| Compound | Case | Theory | Remark | Mean Born effective charge on Cr atoms [e] | Mean Born effective charge on Hf atoms [e] | Mean Born effective charge on O atoms [e] |
|---|---|---|---|---|---|---|
| tetragonal P42/nmc HfO2 with Cr substituting 12.5% of the cation sites and charge-compensating vacancies on 3.12% of the O sites | stress-free, one quasi-random Hf28Cr4O62 cell | r2SCAN+rVV10 | the tetragonal cell is distorted, and is tetragonal only on average | 3.34 | 5.19 | -2.56 |